perovskite cell of 8 KTaO3 units with 2 of its tantalum atoms replaced by niobium, monoclinic Cm, one special quasirandom structure, stress-free, pseudocubic axes a ≤ b ≤ c by r²SCAN+rVV10 (remark: not checked against measurements; functionals disagree on how polar it is; includes local shifts around the defects) → mean Ta polar displacement ⟨ua⟩ 0.023 Å, polar displacement parallel to b averaged over tantalum sites 0.023 Å, site-averaged Ta polar displacement δc 0.023 Å